First-principles data

formula & system & functional & remark & core-level Se 3d5/2 binding-energy shift (relative to Se bonded to 2 H in gaseous H2Se, after adding the adsorbate-free surface's work function) [eV] & initial-state part of the Se 3d5/2 shift (relative to Se bonded to 2 H in gaseous H2Se, after adding the adsorbate-free surface's work function) [eV] & final-state (screening) part of the Se 3d5/2 shift (relative to Se bonded to 2 H in gaseous H2Se, after adding the adsorbate-free surface's work function) [eV] \\
\hline
uncovered (110) face of molybdenum & Se atom (bonded to 2 H, and to 2 Mo of the surface) of intact adsorbed H2Se, areal coverage of 0.89 per square nanometer & r²SCAN ΔSCF on r²SCAN+rVV10 geometries & not checked against measurements; at best metastable, as a reacted form is lower & -1.60 & 2.18 & -3.78 \\